Simulation summary

1. amorphous InGaZnO_x (In/Ga/Zn molar ratio 3/1/2), Zn atom (bonded to 4 O at 1.93 to 1.98 Å), defect-free, quenched sample 6: HSE06 on r2SCAN geometries (remark: such values missed their lab check; a learned potential made the glass; the sign means little, as η is near 1) ⁶⁷Zn quadrupolar coupling constant C_Q -21.2 MHz
2. α-cristobalite SiO2(101) with 4.9 single Si-OH groups per nm², reaction O-SiMe2(NMe2)* + H → O-SiMe2(NMeCH2)* + H2 (hydrogen abstraction by a radical; following O-H* + SiMe2(NMe2)2 → O-SiMe2(NMe2)* + HNMe2; the grafted Si is bonded to one O of the surface), 1.63 nm² cell: ωB97M-V//r2SCAN+rVV10 with a CCSD(T) cluster correction (remark: not checked against measurements) ΔE_ads before reaction (negative if bound) 0.09 eV, reaction energy from separated reactants to separated products -0.34 eV, reaction energy to the adsorbed product state, referenced to the separated reactants, before desorption -0.37 eV, energy of desorption of the gaseous product 0.03 eV
3. melt-quenched amorphous InGaZnO4 (quench rate 3 K/ps), Zn atom (bonded to 4 O; 3.82 Å from the defect) (the higher in shift of 2 such) at an O vacancy holding two H (charge 0; as two H on metals; the missing O was bonded to 2 In, 1 Ga and 1 Zn; nearest metals Ga at 1.7 Å, Zn at 2.0 Å, In at 2.2 Å, In at 2.6 Å and Zn at 3.3 Å): r²SCAN (remark: not checked against measurements; a learned potential made the glass; with the core hole its sign may differ) Zn 1s binding energy shift in the initial-state approximation, relative to the Zn mean in the pristine film 0.44 eV, Zn 1s binding energy shift in the initial-state approximation, relative to the same atom without the defect -0.04 eV
4. 2H-tungsten(IV) selenide, Sb_{Se}, with the pure elements as reservoirs: HSE06 (remark: not checked against measurements) formation energy ΔEf with the Fermi level at the center of the bandgap 1.84 eV, lowest-formation-energy charge state at midgap -1 e, E_form at the VBM (q = 0) 2.46 eV, E_form at the VBM (q = -1) 2.59 eV
5. formation of C2H4* and H* from C2H5* on the Al/Ni-terminated NiAl(110) slab with CN preadsorbed at a surface density of 4.3 nm⁻², 0.94 nm² cell: rev-vdW-DF2 (remark: not checked against measurements; the search may have missed a lower arrangement of the layer) reaction energy with each species adsorbed separately 0.13 eV
6. lutetium-doped wurtzite Al0.83Sc0.17N (12.5% of cation sites), stress-free, one quasi-random Al34Sc8Lu6N48 cell, uniform polarization reversal through the layered hexagonal structure: LDA (remark: not checked against measurements) barrier height for polarization switching 85.8 meV per formula unit, total energy change on polarization reversal with the dopant configuration frozen -0.4 meV per formula unit, spontaneous polarisation along c, taken as half the switched charge 111.6 μC/cm2
7. amorphous InGaZnO_x (In/Ga/Zn molar ratio 1/3/6), Zn atom (bonded to 4 O; 3.62 Å from the defect) (the lower in shift of 2 such) at interstitial H (charge +1; as a hydroxyl; nearest metals Zn at 2.2 Å, Zn at 2.4 Å, Zn at 2.4 Å, Ga at 2.6 Å and Zn at 2.8 Å): r²SCAN (remark: not checked against measurements; a learned potential made the glass; includes a lasting rearrangement of the glass; without the cell's charged background, about 0.2 eV higher per unit of positive charge; with the core hole its sign may differ) Zn 1s binding energy shift in the initial-state approximation, relative to the Zn mean in the pristine film -0.30 eV, Zn 1s binding energy shift in the initial-state approximation, relative to the same atom without the defect 0.02 eV
8. tungsten monocarbide (space group P-6m2, #187), isolated [2-1-10] nanowire with a diameter of 1.21 nm, made, 32 atoms per repeat, as W16C16, 300 K, current along the wire: PBEsol on rescaled r2SCAN geometries (remark: not checked against measurements; functionals differ widely on its moments; its moments gain little, and may vanish with more k-points) G_ball 8.51 G₀, area-normalized ballistic conductance 0.580 ×10¹⁵ S/m², ballistic conductance per unit area relative to bulk 1.91, bulk-normalized conductivity (CRTA, same τ as bulk) 1.15, majority-spin ballistic conductance fraction G_maj/(G_maj + G_min) 48 %
9. hydroxylated m-ZrO2(-111) with 4.5 bridging OH/nm², reaction O-H* + HfCp2Cl2 → O-Hf(C5H5)Cl2* + CpH (HfCp2Cl2 = dichlorobis(cyclopentadienyl)hafnium), 1.33 nm² cell: ωB97M-V//r2SCAN+rVV10 (remark: r2SCAN+rVV10 missed its lab check on barriers; a higher saddle may lie on the way; a lower path may exist; includes a rearrangement of the surface; other bonds change too) reaction barrier from the adsorbed state 1.45 eV
10. P at the (20-21)[1-210] symmetric tilt boundary in hexagonal close-packed Ru, 1.39 solute atoms per nm²: r²SCAN (remark: this method missed its lab check) segregation energy at the most favorable segregation site, referenced to the lowest-energy bulk Ru site (negative means segregation is favorable) -1.37 eV
11. CsCl-type RhAl(110) under a thin melt-quenched SiO2 layer deposited with about 4 extra O atoms per nm², layer of 43 atoms per nm², mean of 2 samples, 100 Å² surface cell: r²SCAN (remark: not checked against measurements; a learned potential made the layer; a wider cell would probably scatter more) share of surface-reflected electrons that conserve k∥ 0.81, interband reflection probability of electrons 0.15
12. gaseous Si(NH2)(OMe)2, name: amidodimethoxosilicon: CCSD(T)//ωB97X-D3(BJ) (remark: not checked against measurements) vertical ionization energy 7.54 eV, adiabatic ionisation energy 5.79 eV, vertical electron affinity (VEA) 0.44 eV, adiabatic electron affinity Eea 1.24 eV, VDE (anion) 2.14 eV